Calculated properties

At the DFT (PBEsol) level, KCuO (I4/mmm, tetragonal) (+1.5% isotropic strain within the (001) plane) shows an energy relative to the unstrained cell of 2.073 meV/atom and a mean in-plane stress, positive in tension of 1.108 GPa. At the r2SCAN meta-GGA level, CsPdBr3 (C2/m) (+3% biaxial strain in the (100) plane) shows an energy relative to the unstrained cell of 2.228 meV/atom and a mean in-plane stress, positive in tension of 0.291 GPa. At the DFT (PBEsol) level, GaAlAsSb (P3m1, trigonal) (-3.6% isotropic strain within the (0001) plane) shows an energy relative to the unstrained cell of 32.38 meV/atom and a mean in-plane stress, positive in tension of -5.743 GPa. According to r2SCAN meta-GGA, Ru4Al3In9 (P1, triclinic) (-1.2% isotropic strain within the (001) plane) has an energy relative to the unstrained cell of 3.317 meV/atom and a mean in-plane stress, positive in tension of -2.142 GPa. At the optB86b-vdW level, 2H-tungsten disulfide (uniaxially strained by +2% along [1-100], zero transverse strain) shows an energy relative to the unstrained cell of 5.095 meV/atom and a uniaxial stress, positive in tension of 4.586 GPa. According to PET-OMAD-S (machine-learned potential), Sc2InN3 (Immm, orthorhombic) (uniaxially strained by +3% along [100], zero transverse strain) has an energy relative to the unstrained cell of 11.68 meV/atom and a uniaxial stress, positive in tension of 10.44 GPa. At the DFT (PBEsol) level, Mg2Pd3Sb (P-3m1, trigonal) (+1.2% isotropic strain within the (0001) plane) (remark: doubtful) shows an energy relative to the unstrained cell of 3.278 meV/atom. According to PET-MAD-S 1.6 (machine-learned potential), rock-salt GaTe (Fm-3m) (+1.5% biaxial strain in the (001) plane) has an energy relative to the unstrained cell of 3.464 meV/atom and a mean in-plane stress, positive in tension of 1.436 GPa. According to EAM (force field), Ta4Au (I4/m) (+1% biaxial strain in the (110) plane) has an energy relative to the unstrained cell of 2.272 meV/atom and a mean in-plane stress, positive in tension of 1.976 GPa. According to WC, InAlP2 (P-4m2, tetragonal) (+3% isotropic strain within the (001) plane) has an energy relative to the unstrained cell of 12.74 meV/atom and a mean in-plane stress, positive in tension of 2.848 GPa. At the PET-OMat-S (machine-learned potential) level, Lu2Ti2O7 (C2/m) (-3% uniaxial strain along [001]) shows an energy relative to the unstrained cell of 5.038 meV/atom and a uniaxial stress, positive in tension of -3.630 GPa. According to SG4, Cu4Zn2Si2Se5S3 (P1, triclinic) (shear strain of +2.25% between the [001] and [100] directions) has an energy relative to the unstrained cell of 0.799 meV/atom and a shear stress of 0.586 GPa.